{"formula": "GeSi", "sg": "R-3m", "xc": "r2SCAN", "volume [Å3/atom]": 21.3}
{"formula": "F3MgNa2NbS2", "sg": "P-6m2, No. 187", "xc": "r2SCAN", "mass per unit volume [g/cc]": 3.51, "energy relative to competing phases [meV/atom]": 73, "cohesion energy [eV atom⁻¹]": 4.61}